With r2SCAN meta-GGA, we obtain for Sr₂Ca₆Rh [Fm3̄m, no. 225] a bulk elastic modulus of 17 GPa.
Calculations on ordered Mg₀.₅Cd₀.₂₅Zn₀.₂₅S [I4̄2m, no. 121] with r2SCAN meta-GGA yield a bulk elastic modulus of 64 GPa.
Calculations on InGa2Al [Pmmm] with r2SCAN meta-GGA yield a bulk elastic modulus of 57 GPa.
Calculations on Sr3YZn4 [P4/mmm] with r2SCAN meta-GGA yield a bulk elastic modulus of 34 GPa.